DFT results

Within DFT (PBE), HfNb2ZrSi4 (space group Pmmm) (at 10 GPa) is found to have a density of states within about 0.2 eV of the Fermi level of 0.504 states/eV per atom.